r2SCAN predicts that hexagonal WO3 (P6_3cm) has an average partial charge on tungsten by Bader partitioning of 3.18 e and an average partial charge on oxygen by Bader partitioning of -1.06 e. r2SCAN gives orthorhombic Sr2Ca5Al2 (Cmce) an average partial charge on strontium by Bader partitioning of 0.23 e, an average partial charge on calcium by Bader partitioning of 0.94 e and an average partial charge on aluminum by Bader partitioning of -2.58 e.